WC predicts that HfTaTi2O8 (space group Cmmm) (remark: doubtful) has a density of states within about 0.4 eV of the Fermi level of 0.343 states/eV per atom and a spin polarisation near the Fermi level of 54.92 %.

DFT-PBE predicts that ordered Cd0.5Mg0.5Te (space group P3m1) has a hole mass (harmonic mean over directions) of 0.303 m_e.

PET-OMat-S (machine-learned potential) predicts that Ti2TaCu6Pt3 (space group Pmm2) (remark: without LO-TO splitting) has a highest zone-center phonon frequency of 244 cm⁻¹.

DFT-PBE gives WMo6CrN8 (space group Pm) a density of states within about 0.4 eV of the Fermi level of 0.456 states/eV per atom.